a parallel bilayer of InSe midway between AbbA BccB and AbbA CaaC stacking, under a vertical pressure of 2 GPa, sites lettered from the bottom, anions in capitals by HSE06-D3(BJ) on r²SCAN+rVV10 geometries (remark: not checked against measurements; sensitive to the layer spacing, which this method didn't relax) -> energy (enthalpy) relative to AbbA BccB stacking 52.23 meV per unit cell